{"formula": "a-HfO2 slab with 6.7 surface OH per nm²", "case": "reaction Hf(NMe2)4 → HfC8H24N4(H)* (in which the surface's O-H bond parts, with what it took from the surface in brackets; Hf(NMe2)4 = tetrakis(dimethylamido)hafnium) at a full inhibitor layer of dichlorodimethylsilane (bound by SiMe2Cl2 + H* → SiC2H6Cl* + HCl; 3.3 per nm²), less one molecule per cell,, surface cell area 1.19 nm², p = 10 Pa", "xc": "transition-state theory on ωB97M-V//r2SCAN+rVV10", "remark": "not checked against measurements; a product has no bond to the surface, and might desorb; one patch of a glass that a learned potential made; the product can fall back, so it assumes a further step that takes 1 s; with estimated vibrations", "base-10 logarithm of the per-site net rate in s⁻¹ at 150 °C, assuming no competing reactions": -14.7, "base-10 logarithm of the per-site net rate in s⁻¹ at 250 °C, assuming no competing reactions": -15.9, "base-10 logarithm of the per-site net rate in s⁻¹ at 350 °C, assuming no competing reactions": -16.7}